Calculations on indium vacancy near the interface of (110)-oriented In<sub>0.5</sub>Ga<sub>0.5</sub>As with Al<sub>2</sub>O<sub>3</sub> (7.0 Å into the In<sub>0.5</sub>Ga<sub>0.5</sub>As from interface 2, lower (110) In<sub>0.5</sub>Ga<sub>0.5</sub>As surface against Al<sub>2</sub>O<sub>3</sub>, 4 As nearest neighbours) with TASK (remark: one site in one model; the defect moves or rebonds away from this site; the same calculation in HSE06 missed its lab check) yield a trap energy E<sub>T</sub> − E<sub>V</sub> for the +1/-2 transition, with respect to the In<sub>0.5</sub>Ga<sub>0.5</sub>As valence band of 0.26 eV.